According to HSE06, Bi3Ni2CoO8 (space group #26) has a net magnetic moment of 0.00 μB/atom.
At the r²SCAN level, Tm3Rh2Ge2 (space group #57) (remark: 4f moments left out) shows a net magnetic moment of 0.00 μB/atom.
According to r2SCAN+rVV10, (COS)(CO2)7 (space group #1) has a net magnetic moment of 0.00 μB/atom.
At the r²SCAN level, Y3Hf5N9 (space group #8) shows a net magnetic moment of 0.00 μB/atom.
At the RPA, on RPBE's structures level, the (001) surface of Au2Ge5 (space group Pmma) (sites: 1) shows an adsorption energy of OH in the RPA of 0.75 eV.
At the r²SCAN level, Sc2Co3Si5 (20-1) (space group #15) shows a work function of 4.35 eV.
According to r2SCAN+U+rVV10, LiCuO2 (space group P21/m) has a shear modulus of 48 GPa and a Young's modulus of 120 GPa.
According to r²SCAN, PaHfC2 (space group #166) has a mean surface energy of the equilibrium shape of 1.52 J/m², a flatness of the equilibrium shape of 1, an elongation of the equilibrium shape of 1.01 and a formation energy of a 5 nm particle of -0.577 eV per atom.
According to r²SCAN, Hf4Sn2N3 (space group #12) has a formation energy of -1.27 eV/atom.
At the r2SCAN+rVV10 level, Cs3BiS4 (space group #62) shows a formation energy of -0.98 eV/atom.
According to r²SCAN, Rh6Au2Zn6Te (space group #115) has a net magnetic moment of 0.00 μB/atom.
According to r²SCAN, In5Ga2AlAs8 (110) (space group #81) has a surface energy of 0.63 J/m2.
At the r2SCAN+rVV10 level, GeS (space group Pmc21) shows a formation energy of -0.26 eV/atom. When GeS (Pnma) is measured, the formation enthalpy is -69 kJ/mol (298 K).
At the r²SCAN level, Al2Zr2P2F7 (space group #139) shows a net magnetic moment of 0.00 μB/atom.
At the r2SCAN+U level, Ba18NiHf8O36 (space group #139) shows a volume of 16.4 Å³/atom.
According to HSE06, Cu3NbO4 (space group #121) has a calculated least direct gap of 1.44 eV and a calculated band gap with spin-orbit coupling of 1.35 eV.
According to r2SCAN+rVV10, Cs3NaCd4Te6 (space group #5) has a net magnetic moment of 0.00 μB/atom.
At the r²SCAN level, KNaGaAlF6 (space group #160) shows a bulk modulus of 45 GPa.
According to revTPSS, Sr4Sb2O (space group #122) has a volume of 40.9 Å³/atom.
At the HSEsol level, ZnGa14GeN16 (space group P-4m2) shows a formation energy of -0.58 eV/atom.
At the r2SCAN+rVV10 level, YGeCl (001) (space group #129) shows a surface energy of 0.35 J/m2.
According to r²SCAN, LiCuP2S6 (space group #84) has a formation energy of -0.49 eV/atom.
According to r²SCAN, CaAuSb (space group #186) has a formation energy of -0.92 eV/atom.
According to HSE06, In4Se3S (space group #186) has a calculated band gap of 1.28 eV.
According to r²SCAN, KAu3Pb6 (space group #11) has a volume of 28.1 Å³/atom.
According to r2SCAN+U, LaBiO3 (space group #12) has a formation energy of -2.59 eV/atom.
According to r²SCAN, NbCuAlSi (space group #47) has a formation energy of -0.28 eV/atom.
According to optB86b-vdW, gallium(III) chloride (GaCl3) (space group #64) has a net magnetic moment of 0.00 μB/atom.
At the r²SCAN level, LiMn6Ge6 (space group #191) (remark: the magnetic order is undecided) shows a net magnetic moment of 1.10 μB/atom.
According to r²SCAN, BaLuAgSe3 (space group #63) has a net magnetic moment of 0.00 μB/atom.
According to r²SCAN, WSi2P4 (space group #160) (elements: metals) has an energy of the cheapest swap of two unlike atoms of 6.27 eV.
According to vdW-DF-cx, CaMgSi (space group P4/nmm) has a density of 2.23 g/cm³ and a states at Fermi level of 0.052 per eV per atom.